Computed values

HSE06 (partly with r2SCAN force constants) + T-matrix predicts that an arsenic atom occupying a silicon lattice site (As$_{Si}$) in beta-Si$_{3}$N$_{4}$ (net charge -1, off-centre As in the optimised geometry, akin to an interstitial with an adjacent vacancy) (remark: not checked against measurements; the defect's scattering is probably a little low; a charged defect's resonance can depend on the cell's size; this method makes the pure crystal's conductivity far too high) has a lowest resonant phonon-scattering frequency (sharp or broad, from the scattering phase shifts) of 4.4 THz.

rev-vdW-DF2 predicts that the band of the rock of CH3 bonded to three Mo (mixed with the torsion of CH3 bonded to three Mo; the lower in wavenumber of 2 such; one mode per cell) at the reacting site after the step AlMe3 → AlMe2* + Me* on adsorbate-free Mo(110) (cell area 1.1 nm²) (remark: such values missed their lab check in r2SCAN+rVV10; the product may have lower forms) has a harmonic wavenumber of 452 cm-1.

r²SCAN predicts that an In atom (bonded to 6 O; 3.20 Å from the defect) at interstitial H (charge +1; as a hydroxyl; nearest metals In at 2.5 Å, In at 2.5 Å, Ga at 2.5 Å, Ga at 2.5 Å and In at 2.9 Å) in amorphous indium gallium zinc oxide with an atomic ratio of In:Ga:Zn = 2:1:1 (remark: not checked against measurements; a learned potential made the glass; without the cell's charged background, about 0.2 eV higher per unit of positive charge; with the core hole its sign may differ) has an initial-state In 1s binding-energy shift (relative to its element's mean in the defect-free film) of 0.30 eV and an initial-state In 1s binding-energy shift (relative to the same atom without the defect) of 0.01 eV.

rev-vdW-DF2//r2SCAN+rVV10 predicts that the etch step (*Si)SiCl3 + F(g) → *Si• + SiCl3F(g) (F• breaking the last Si-Si back bond; once the site has reacted with 2 Cl2) on dimer-reconstructed Si(100)-(2×1) surface with each dimer atom capped by one Cl (1.18 nm² surface cell) (remark: not checked against measurements; includes the strain of a crowded layer) has a reaction energy (from the separated reactants to the separated products) of -6.37 eV, a reaction energy (from the separated reactants to the adsorbed products, before desorption) of -6.66 eV and a desorption energy of the gaseous product of 0.29 eV.

r²SCAN gives amorphous Al$_{2}$O$_{3}$ with one added Au atom (charge state 0, averaged over the lowest-energy site in each cell) (remark: this method missed its lab check; a learned potential made the glass) a distance from Au to its nearest atom of 2.44 Å.

HSE06 ΔSCF on r2SCAN geometries predicts that the nearest metal to an H on metal at an O vacancy holding two H (charge +2) in amorphous indium gallium zinc oxide with an atomic ratio of In:Ga:Zn = 3:1:1 (remark: not checked against measurements; a learned potential made the glass; without the cell's charged background, about 0.2 eV higher per unit of positive charge) has a core-level In 3d binding-energy shift (relative to its element's mean in the defect-free film, mean over 4 sites where that is In) of 0.16 eV, a core-level In 3d binding-energy shift (relative to its element's mean in the defect-free film, lowest of 4 sites where that is In) of -0.08 eV and a core-level In 3d binding-energy shift (relative to its element's mean in the defect-free film, highest of 4 sites where that is In) of 0.52 eV.

HSE predicts that N_O in amorphous In-Ga-Zn-O (In:Ga:Zn = 1:2:1) (at the oxygen site bound to gallium at 1.82 and 1.87 Å and to indium at 2.08 Å before defect formation) (remark: a learned potential made the glass; not checked against measurements, and a related check on crystals missed; a single hole may be bound too weakly; one site in one model; includes a lasting rearrangement of the glass) has an effective correlation energy U of 0.66 eV.

G0W0@ωB97X-D3(BJ)//ωB97X-D3(BJ) predicts that gaseous MoCp2H (name: bis(cyclopentadienyl)hydridomolybdenum) (remark: not checked against measurements) has a binding energy of occupied level 13 (counted from the highest, with levels of like energy grouped) of 17.5 eV, a binding energy of occupied level 14 (counted from the highest, with levels of like energy grouped) of 17.9 eV, a binding energy of occupied level 15 (counted from the highest, with levels of like energy grouped) of 22.5 eV and a binding energy of occupied level 16 (counted from the highest, with levels of like energy grouped) of 26.8 eV.

r2SCAN+rVV10 gives the reaction Si-CH3 + CH3OH → Si-OCH3 + CH4 of one molecule with one Si-CH3 bond in OSG (SiCOH) with one methyl group per three Si atoms (modeled as Si$_{30}$C$_{10}$O$_{55}$H$_{30}$) (initial state with the molecule next to the bond, one site chosen for a low-lying TS, bond length 1.83 Å, attacked Si neighbors: 3 O + 1 C, leaving C neighbors: 3 H + 1 Si, angles to the bond: 108°, 112°, 113°) (remark: the glass is a bond-switching model) a Bader charge of the attacked Si of 3.15 e, a Bader charge of the leaving C of -0.75 e, a Bader charge of the molecule's O of -1.18 e and a Bader charge of the transferred H of 0.62 e.

r2SCAN+rVV10 gives the ligand transfer O* + WOF4 → O-WOF3* + F*, which hands F to a top Hf atom (originally bonded to 6 O) on pristine monoclinic HfO$_{2}$(-111) (1.31 nm² surface cell) (remark: not checked against measurements) an adsorption energy before reaction (negative if bound) of -3.34 eV and a reaction energy (from the separated reactants to the product) of -3.07 eV.

harmonic transition-state theory on RPBE//rev-vdW-DF2 gives the reaction CH2CNHCH* → CH2CNHC* + H* on Ni(111) a log10 of the forward rate constant in s⁻¹ (200 °C) of 5.2, a log10 of the forward rate constant in s⁻¹ (300 °C) of 6.6, a log10 of the forward rate constant in s⁻¹ (400 °C) of 7.6 and a log10 of the backward rate constant in s⁻¹ (300 °C, per site at unit coverages) of 7.4.

GGA-PBEsol predicts that Si grain-boundary diffusion in the Σ = 11 (113)[1-10] symmetric tilt GB of FCC Ir (remark: the same calculation in r2SCAN missed its lab check) has a segregation energy from its most stable site in bulk Ir (negative if bound) of -0.54 eV.